DFT results

Fe3PtNi4 (I4/mmm), Co substituting for Pt, 1 in 4
functional: PET-OMat-S (machine-learned potential)
substitution energy: 0.37 eV

CaGeO3 perovskite (Pnma, orthorhombic), Ga at the Ge position (GaGe), 1 out of 8
functional: r2SCAN+D3(BJ)
substitution energy: 1.36 eV

MgHgS2 (P1), Zn substituting for Mg (site 1 of 2), 1 in 8
functional: PET-OMAD-S (machine-learned potential)
substitution energy: 1.23 eV

Ba2AuSn3 (Fmmm), Pd substituting for Au, 1 in 4
functional: N12
remark: doubtful: it includes the strain energy of another functional's geometry
substitution energy: -0.21 eV

W3V2N5 (P-6m2, hexagonal), Sn at the vanadium position (Sn_V), 1 out of 8
functional: rev-vdW-DF2
remark: doubtful: it includes the strain energy of another functional's geometry
substitution energy: 6.56 eV

ordered AgTe0.5SSe0.5 (Cc, monoclinic), Bi at the Te position (BiTe), 1 out of 8
functional: r2SCAN meta-GGA
substitution energy: -0.21 eV

SnRu5Sc6 (C2/m, monoclinic), La at the Sc position (LaSc) (9-fold site), 1 out of 12
functional: PET-MAD-S 1.6 (machine-learned potential)
substitution energy: 1.48 eV

ordered Cd0.375Hg0.625Se (Pm, monoclinic), Zn at the Cd position (ZnCd) (site 1 of 3), 1 out of 6
functional: r2SCAN meta-GGA
substitution energy: -0.05 eV

TaAs (I41md), Pb substituting for As, 1 in 18
functional: optB88-vdW
remark: doubtful: it includes the strain energy of another functional's geometry
substitution energy: 3.23 eV

Nb4InC2P (P-6m2), S substituting for P, 1 in 4
functional: SOGGA
substitution energy: -0.22 eV

ZrTiZnGa (I-4m2), Nb substituting for Zr, 1 in 8
functional: r2SCAN+SOC
remark: doubtful: it includes the strain energy of another functional's geometry
substitution energy: 0.34 eV

Al4AgPd3Y2 (C222, orthorhombic), Au at the Pd position (AuPd) (4-fold site), 1 out of 9
functional: PET-MAD-S 1.6 (machine-learned potential)
substitution energy: 0.16 eV